Computed values

At the HSE06 on r2SCAN geometries level, B on C's site at the coherent twin boundary on (111) in C (Fd-3m) (charge 0, with its carrier, as in a heavily doped crystal) (remark: not checked against measurements) shows a segregation energy at the site closest to the fault plane (negative = bound) of -0.123 eV. At the DFT-r2SCAN level, N_As at the (110) APB in InAs (F4̄3m) (after in-plane rigid-body translation from the ideal configuration, in the 0 charge state) (remark: not checked against measurements; the reference site may not be converged) shows a segregation energy at the site closest to the fault plane (negative = bound) of 0.253 eV and an E_seg at the most stable site near the fault, negative for binding of -0.173 eV. According to BEEF-vdW on rescaled rev-vdW-DF2 geometries, Ni in place of one Si atom 0.6 Å below the Ni-terminated δ-Ni2Si(100) surface (indices refer to a cell with b < a < c) (remark: the same calculation in rev-vdW-DF2 missed its lab check on pure metals) has an impurity segregation energy, E(this site) − E(same site type 3.5 Å deep) of 0.22 eV. At the DFT-r2SCAN level, Rh-site Ca at the (111) ISF in Rh (Fm3̄m) (remark: not checked against measurements) shows a segregation energy at the site closest to the fault plane (negative = bound) of -0.256 eV. At the r2SCAN (VASP) level, Ru-site Ag at the (111) ISF in Ru (Fm3̄m) (remark: not checked against measurements; the reference site may not be converged) shows a segregation energy at the site closest to the fault plane (negative = bound) of 0.616 eV and an E_seg at the most stable site near the fault, negative for binding of -0.084 eV. At the r2SCAN+rVV10 on rescaled rev-vdW-DF2 geometries level, Ru in place of one Co atom 3.0 Å below the Co/Si-terminated CoSi(100) surface (remark: the same calculation in rev-vdW-DF2 missed its lab check on pure metals; the slab may have a lower magnetic state) shows an impurity segregation energy, E(this site) − E(same site type 4.3 Å deep) of -0.12 eV. According to RPBE on r2SCAN geometries, interstitial B at the coherent twin boundary on (112) in W (Im-3m) (remark: not checked against measurements; may not be converged with the cell's size) has a segregation energy at the lowest-energy site in the fault (negative = bound) of -1.532 eV. At the DFT-r2SCAN level, Ge_Al at the (110) APB in IrAl (Pm3̄m) (shift vector 1/2[11̄1], laterally offset from the ideal fault structure) (remark: not checked against measurements; the reference site may not be converged) shows a segregation energy at the site closest to the fault plane (negative = bound) of -1.332 eV. At the PBEsol on r2SCAN geometries level, vacancy on the Al sublattice at the (110) antiphase domain boundary of RuAl (Pm3̄m) (shift vector 1/2[11̄1], laterally offset from the ideal fault structure) (remark: not checked against measurements; the reference site may not be converged) shows a segregation energy at the site closest to the fault plane (negative = bound) of -0.997 eV. According to DFT-r2SCAN, Ga_Ti at the (001) stacking fault in TiSi₂ (Fddd) (displacement vector 1/4[110], lattice parameters b < a < c) (remark: not checked against measurements) has a segregation energy at the site closest to the fault plane (negative = bound) of -0.285 eV. At the DFT-r2SCAN level, Zn-site Be at the (111) ISF in ZnSe (F4̄3m) (defect charge of 0) (remark: not checked against measurements) shows a segregation energy at the site closest to the fault plane (negative = bound) of 0.016 eV, an E_seg at the most stable site near the fault, negative for binding of 0.000 eV and a change in fault energy per 1% of sites, estimated for a dilute random solid solution of 0.1 mJ/m². According to RPBE on rescaled rev-vdW-DF2 geometries, the hexagonal MoSi₂(101̄1) surface (Si-terminated) containing one Cl-on-Mo point defect at a depth of 1.2 Å (structural relaxation displaces chlorine from the site) (remark: the same calculation in rev-vdW-DF2 missed its lab check on pure metals; metastable, as the impurity lies lower away from the site; reference state: a host atom moved far off its site) has an impurity segregation energy, E(this site) − E(same site type 4.6 Å deep) of -4.21 eV. According to RPBE on r2SCAN geometries, Pt-site Ag at the (111) ISF in Pt (Fm3̄m) (remark: not checked against measurements) has a segregation energy at the site closest to the fault plane (negative = bound) of -0.069 eV. According to r2SCAN (VASP), substitutional Ti on the Si site at the (6,2) double Shockley stacking fault on the (0001) plane in SiC (P6₃mc) (4H polytype, Zhdanov stacking sequence running towards the silicon face, in the 0 charge state) (remark: not checked against measurements) has a segregation energy at the site closest to the fault plane (relative to the bulk cubic site, negative if bound) of 0.089 eV and a segregation energy at the most favorable site near the fault (relative to the bulk cubic site, negative if bound) of 0.085 eV. According to HSE06 on r2SCAN geometries, Bi_As at the (110) APB in AlAs (F4̄3m) (after in-plane rigid-body translation from the ideal configuration, in the 0 charge state) (remark: not checked against measurements; the reference site may not be converged) has a segregation energy at the site closest to the fault plane (negative = bound) of -0.420 eV. According to PBEsol on r2SCAN geometries, Sb_Ta at the unstable stacking fault along the 1/2[11̄1] slip path on (110) in Ta (Im3̄m) (remark: not checked against measurements) has a segregation energy at the site closest to the fault plane (negative = bound) of -0.182 eV.